Ba2V3O9 (P21), Ge substituting for O (site 7 of 9), 1 in 18 by r2SCANh (remark: doubtful) => calculated widest gap near the Fermi level 1.371 eV, calculated gap between filled and empty levels 1.255 eV, net spin moment of the cell 2 μB, largest spin moment on one atom 1.690 μB
CSi (P3m1, trigonal), S_C center (site 2 of 5), on 1 of 20 sublattice sites by PBEsol (remark: doubtful: the cell, or its vacuum, may be too small for this result) => calculated widest gap near the Fermi level 0.226 eV, calculated gap between filled and empty levels 0.025 eV [experimental value: undoped CSi (α (wurtzite), P63mc): band gap 3.3 eV (indirect)]
STeW, Bi_Te center in a sheet, on 1 of 12 sublattice sites by HSE06 => calculated widest gap near the Fermi level 0.807 eV, calculated gap between filled and empty levels 0.650 eV, net spin moment of the cell 1 μB, largest spin moment on one atom 0.250 μB
F6NiZr (R-3, rhombohedral), neutral V_Ni center, 32-atom supercell by HSE06 (remark: doubtful: the run may have ended in a false, metastable or unconverged electronic or spin state) => calculated widest gap near the Fermi level 3.234 eV, net spin moment of the cell 4 μB, largest spin moment on one atom 1.329 μB
CoNa2O4Sn (P2/m, monoclinic) by HSE03 => calculated widest gap near the Fermi level 2.612 eV, calculated gap between filled and empty levels 2.612 eV, largest spin moment on one atom 2.693 μB
wurtz-stannite CdCu2Se4Si, Te_Cu center, on 1 of 8 sublattice sites by HSE06 => calculated widest gap near the Fermi level 0.882 eV, calculated gap between filled and empty levels 0.882 eV, net spin moment of the cell 1 μB, largest spin moment on one atom 0.318 μB
Al7As6P (R3m, rhombohedral) by PBEsol => calculated widest gap near the Fermi level 1.282 eV, calculated gap between filled and empty levels 1.282 eV
GaInSSe (R3m, rhombohedral), Ge_Ga center (next to 1 In and 3 Se), on 1 of 8 sublattice sites by r2SCAN+D3(BJ) (remark: doubtful: the moment doesn't fit the electron count, so bands are partly filled on this k-mesh) => calculated widest gap near the Fermi level 0.339 eV, calculated gap between filled and empty levels 0.000 eV